DFT results

Crystal	Space group	Method	Result
Bi2Zr	C2/m	r²SCAN+rVV10	ε″ (interband, 0.5 eV) 70; ε″ (interband, 0.75 eV) 54; ε″ (interband, 1 eV) 34; ε″ (interband, 1.25 eV) 27; ε″ (interband, 1.5 eV) 22; ε″ (interband, 2 eV) 19
Ga2CuAsTe2	I-4m2	r²SCAN+rVV10	V/N 25.4 Å^3/atom
CuPd3Ti	Cmcm	r2SCAN meta-GGA	elastic shear modulus 70.6 GPa; Young's modulus (Y) 187 GPa; ν 0.33; crystallographic density Dx 10 g cm⁻³; B 181 GPa; A^U 0.70
C7H8Cl3N4ORe	P-1	r²SCAN+rVV10	computed direct gap Eg,dir with spin-orbit coupling included 1.37 eV
AlTaHfC	P-6m2	r2SCAN meta-GGA	mean Bader charge on hafnium atoms 1.50 e; mean Bader charge on tantalum atoms 1.11 e; mean Bader charge on aluminum atoms -0.54 e; mean Bader charge on carbon atoms -2.08 e
Pt3Si	P4/mbm	r2SCAN meta-GGA	mean interband ε″ (800–2500 nm) 42
Rb2Zn3PuF12	R-3m	r2SCAN meta-GGA	distance between the nearest zinc and fluorine atoms 1.99 Å; distance between the nearest plutonium and fluorine atoms 2.27 Å; distance between the nearest rubidium and fluorine atoms 2.73 Å
Ir4Sr2Ge3Sb	P-4m2	r2SCAN meta-GGA	formation energy from the elements -0.62 eV atom⁻¹
GaPtCoSc	F-43m	r2SCAN meta-GGA	stiffness matrix element C11 205 GPa; stiffness matrix element C12 123 GPa; stiffness matrix element C44 84.9 GPa
Eu3B2O6	C2/c	r2SCAN meta-GGA	stiffness matrix element C11 118 GPa; stiffness matrix element C12 74.0 GPa; stiffness matrix element C13 66.6 GPa; stiffness matrix element C22 206 GPa; stiffness matrix element C23 75.2 GPa; stiffness matrix element C33 130 GPa
perovskite dysprosium cobaltite	-	r²SCAN+U	formation energy from the elements -2.62 eV atom⁻¹
Be3HoAs3	R-3	r2SCAN meta-GGA	modulus of the arsenic nuclear quadrupole coupling e²Qq/h 22.4 MHz; highest As NQR frequency 12.9 MHz